Computed values

According to r2SCAN, N on O's site in monoclinic HfO2 [P21/c] (on the O site with 3 Hf neighbours at a mean 2.08 Å, net spin 1 μB at charge +2 and 0 μB at charge +1, in a metastable form at charge +2) (remark: one charge is never the lowest (negative U); such barriers missed their lab check, and real ones can be far lower) has a classical capture barrier from the configuration-coordinate curves (electron capture at charge +2) of 1.38 eV.